DFT results

1. Tl2TeBr6 [P4/mnc], electrons: HSE06 + SOC thermoelectric power (TEP) at 900 K with doping of 1e+18 per cubic centimetre -663 μV/K, thermoelectric power (TEP) at 900 K with doping of 1e+19 per cubic centimetre -465 μV/K, thermoelectric power (TEP) at 900 K with doping of 1e+20 per cubic centimetre -272 μV/K, thermoelectric power (TEP) at 900 K with doping of 1e+21 per cubic centimetre -99 μV/K
2. CuVO4 [Imma], conduction-band electrons: r2SCAN + SOC (remark: The undoped crystal's own electrons and holes change the coefficient by 10 μV/K or more up to 10²⁰ per cm³ at 600 K and up to 10²⁰ at 900 K, and the second set's often at heavier doping and lower temperature too. Those values, of which some even have their sign reversed, hang on the gap, and on giving electrons and holes the same relaxation time. r2SCAN usually makes a gap too narrow. HSE06 gives these bands a gap of 1.88 eV) thermoelectric power (TEP) at 900 K with doping of 1e+18 per cubic centimetre 71 μV/K, thermoelectric power (TEP) at 900 K with doping of 1e+19 per cubic centimetre 52 μV/K, thermoelectric power (TEP) at 900 K with doping of 1e+20 per cubic centimetre -129 μV/K, thermoelectric power (TEP) at 900 K with doping of 1e+21 per cubic centimetre -221 μV/K
3. HfZr3O8 [P-1], holes: r2SCAN + SOC thermoelectric power (TEP) at 900 K with doping of 1e+18 per cubic centimetre 783 μV/K, thermoelectric power (TEP) at 900 K with doping of 1e+19 per cubic centimetre 585 μV/K, thermoelectric power (TEP) at 900 K with doping of 1e+20 per cubic centimetre 386 μV/K, thermoelectric power (TEP) at 900 K with doping of 1e+21 per cubic centimetre 189 μV/K
4. Hg2Ge2As3P [C2], conduction-band electrons: r2SCAN + SOC (remark: The undoped crystal's own electrons and holes change the coefficient by 10 μV/K or more up to 10¹⁸ per cm³ at 300 K, up to 10¹⁹ at 600 K and up to 10¹⁹ at 900 K, and the second set's often at heavier doping and lower temperature too. Those values hang on the gap, and on giving electrons and holes the same relaxation time. r2SCAN usually makes a gap too narrow. HSE06 gives these bands a gap of 0.04 eV) thermoelectric power (TEP) at 900 K with doping of 1e+18 per cubic centimetre -49 μV/K, thermoelectric power (TEP) at 900 K with doping of 1e+19 per cubic centimetre -94 μV/K, thermoelectric power (TEP) at 900 K with doping of 1e+20 per cubic centimetre -143 μV/K
5. cubic Hf3N4 [I-43d], holes: r2SCAN + SOC thermoelectric power (TEP) at 900 K with doping of 1e+18 per cubic centimetre 672 μV/K, thermoelectric power (TEP) at 900 K with doping of 1e+19 per cubic centimetre 480 μV/K, thermoelectric power (TEP) at 900 K with doping of 1e+20 per cubic centimetre 288 μV/K, thermoelectric power (TEP) at 900 K with doping of 1e+21 per cubic centimetre 133 μV/K
6. beta-AuSe, holes: r2SCAN + SOC (remark: The undoped crystal's own electrons and holes change the coefficient by 10 μV/K or more up to 10²⁰ per cm³ at 300 K, up to 10²⁰ at 600 K and up to 10²⁰ at 900 K, and the second set's often at heavier doping and lower temperature too. Those values, of which some even have their sign reversed, hang on the overlap, and on giving electrons and holes the same relaxation time. r2SCAN can close a real gap. HSE06 gives these bands a gap of 0.15 eV) thermoelectric power (TEP) at 900 K with doping of 1e+18 per cubic centimetre -33 μV/K, thermoelectric power (TEP) at 900 K with doping of 1e+19 per cubic centimetre -29 μV/K, thermoelectric power (TEP) at 900 K with doping of 1e+20 per cubic centimetre 12 μV/K, thermoelectric power (TEP) at 900 K with doping of 1e+21 per cubic centimetre 95 μV/K
7. In2Se3 [P-3m1], holes: r2SCAN + SOC (remark: The undoped crystal's own electrons and holes change the coefficient by 10 μV/K or more up to 10¹⁸ per cm³ at 300 K, up to 10²⁰ at 600 K and up to 10²⁰ at 900 K, and the second set's often at heavier doping and lower temperature too. Those values, of which some even have their sign reversed, hang on the gap, and on giving electrons and holes the same relaxation time. r2SCAN usually makes a gap too narrow. HSE06 gives these bands a gap of 0.60 eV) thermoelectric power (TEP) at 900 K with doping of 1e+18 per cubic centimetre -88 μV/K, thermoelectric power (TEP) at 900 K with doping of 1e+19 per cubic centimetre -66 μV/K, thermoelectric power (TEP) at 900 K with doping of 1e+20 per cubic centimetre 167 μV/K, thermoelectric power (TEP) at 900 K with doping of 1e+21 per cubic centimetre 201 μV/K
8. Sr6GeO8 [Fm-3m], holes: r2SCAN + SOC thermoelectric power (TEP) at 900 K with doping of 1e+18 per cubic centimetre 812 μV/K, thermoelectric power (TEP) at 900 K with doping of 1e+19 per cubic centimetre 613 μV/K, thermoelectric power (TEP) at 900 K with doping of 1e+20 per cubic centimetre 415 μV/K, thermoelectric power (TEP) at 900 K with doping of 1e+21 per cubic centimetre 217 μV/K
9. Ba(ClO4)2·3H2O [P6_3/m], conduction-band electrons: HSE06 + SOC thermoelectric power (TEP) at 900 K with doping of 1e+18 per cubic centimetre -555 μV/K, thermoelectric power (TEP) at 900 K with doping of 1e+19 per cubic centimetre -358 μV/K, thermoelectric power (TEP) at 900 K with doping of 1e+20 per cubic centimetre -174 μV/K
10. CaTe3O8 [C2/c], holes: HSE06 + SOC thermoelectric power (TEP) at 900 K with doping of 1e+18 per cubic centimetre 756 μV/K, thermoelectric power (TEP) at 900 K with doping of 1e+19 per cubic centimetre 557 μV/K, thermoelectric power (TEP) at 900 K with doping of 1e+20 per cubic centimetre 358 μV/K, thermoelectric power (TEP) at 900 K with doping of 1e+21 per cubic centimetre 156 μV/K
11. NbSeCl3 [P2/c], holes: r2SCAN + SOC (remark: The undoped crystal's own electrons and holes change the coefficient by 10 μV/K or more up to 10¹⁹ per cm³ at 900 K, and the second set's often at heavier doping and lower temperature too. Those values hang on the gap, and on giving electrons and holes the same relaxation time. r2SCAN usually makes a gap too narrow. HSE06 gives these bands a gap of 1.81 eV) thermoelectric power (TEP) at 900 K with doping of 1e+18 per cubic centimetre 218 μV/K, thermoelectric power (TEP) at 900 K with doping of 1e+19 per cubic centimetre 503 μV/K, thermoelectric power (TEP) at 900 K with doping of 1e+20 per cubic centimetre 322 μV/K, thermoelectric power (TEP) at 900 K with doping of 1e+21 per cubic centimetre 127 μV/K
12. Ag2SnTeS2 [Cmc2_1], holes: HSE06 + SOC thermoelectric power (TEP) at 900 K with doping of 1e+18 per cubic centimetre 672 μV/K, thermoelectric power (TEP) at 900 K with doping of 1e+19 per cubic centimetre 491 μV/K, thermoelectric power (TEP) at 900 K with doping of 1e+20 per cubic centimetre 298 μV/K, thermoelectric power (TEP) at 900 K with doping of 1e+21 per cubic centimetre 131 μV/K
13. K2Na(NH2)3 [P4_2/m], conduction-band electrons: HSE06 + SOC thermoelectric power (TEP) at 900 K with doping of 1e+18 per cubic centimetre -545 μV/K, thermoelectric power (TEP) at 900 K with doping of 1e+19 per cubic centimetre -348 μV/K, thermoelectric power (TEP) at 900 K with doping of 1e+20 per cubic centimetre -165 μV/K
14. X1-Lu2SiO5, holes: r2SCAN + SOC (remark: The holes are so heavy that they may hop rather than move in bands, which the calculation assumes) thermoelectric power (TEP) at 900 K with doping of 1e+18 per cubic centimetre 820 μV/K, thermoelectric power (TEP) at 900 K with doping of 1e+19 per cubic centimetre 622 μV/K, thermoelectric power (TEP) at 900 K with doping of 1e+20 per cubic centimetre 424 μV/K, thermoelectric power (TEP) at 900 K with doping of 1e+21 per cubic centimetre 225 μV/K
15. SrZnOTe [P63mc], electrons: HSE06 + SOC thermoelectric power (TEP) at 900 K with doping of 1e+18 per cubic centimetre -490 μV/K, thermoelectric power (TEP) at 900 K with doping of 1e+19 per cubic centimetre -302 μV/K, thermoelectric power (TEP) at 900 K with doping of 1e+20 per cubic centimetre -186 μV/K
16. BaLaAgS3 [Cmcm], conduction-band electrons: r2SCAN + SOC thermoelectric power (TEP) at 900 K with doping of 1e+18 per cubic centimetre -619 μV/K, thermoelectric power (TEP) at 900 K with doping of 1e+19 per cubic centimetre -422 μV/K, thermoelectric power (TEP) at 900 K with doping of 1e+20 per cubic centimetre -230 μV/K, thermoelectric power (TEP) at 900 K with doping of 1e+21 per cubic centimetre -75 μV/K